Calculated properties

MS2 run on Mg4SiGe (R-3m), (11-20) surface, 9.0 Å film finished: VBM depth below vacuum = 3.94 eV
PBE run on Ge2SeS, sheet finished: VBM depth below vacuum = 4.67 eV
PBE run on Mg2PCl (P-6m2), (11-20) surface, 13.4 Å film finished: VBM depth below vacuum = 4.91 eV
PBE+D3(BJ) run on HfZrSnSe6 (P312), 2D sheet, 1 layer finished: VBM depth below vacuum = 5.72 eV
r2SCAN run on In5N4As (Imm2), (100) surface, 7.3 Å film finished: VBM depth below vacuum = 5.20 eV
PBEsol run on ZrO2 (P42/nmc), (100) surface, 9.0 Å film finished: VBM depth below vacuum = 5.15 eV
TPSS run on Hf2ZrS2Se4 (Cm), 2D sheet, 1 layer finished: VBM depth below vacuum = 5.86 eV
PBE+D3 run on (001)-oriented magnesium monoxide surface, 4.2 Å film finished: VBM depth below vacuum = 5.14 eV [experiment: MgO (Fm-3m): ionisation energy 9.1 eV (UPS)]
PBE0@PBE run on wurtzite AlN (P63mc), (11-20) surface, 6.3 Å film finished: VBM depth below vacuum = 7.14 eV [experiment: AlN (P63mc): ionisation energy 9.5 eV (air-exposed epitaxial film, unchanged after sputter and anneal, synchrotron ARUPS)]
LDA run on (111)-oriented vacancy-ordered double perovskite cesium chlorostannate surface, 11.9 Å film finished: VBM depth below vacuum = 6.91 eV
PBE run on beta-Si3N4 (P63/m), (0001) surface, 4.4 Å film finished: VBM depth below vacuum = 5.84 eV
PBEsol run on (100)-oriented Sc3In2N5 surface (C2/m), 18.6 Å film finished: VBM depth below vacuum = 3.83 eV
PBE run on (100)-oriented titanium(IV) oxide-II surface, 4.6 Å film finished: VBM depth below vacuum = 7.91 eV [experiment: TiO2 (phase not stated): ionisation energy 7.3 eV]
LDA run on SnSi3 (Pmma), (100) surface, 4.0 Å film, hydrogen-capped finished: VBM depth below vacuum = 4.84 eV
PBE run on Ge3AsP2, 2D sheet (remark: doubtful) finished: VBM depth below vacuum = 5.50 eV
HSE06@PBE run on (100)-oriented zirconium orthogermanate surface (C2/m), 5.6 Å film finished: VBM depth below vacuum = 7.88 eV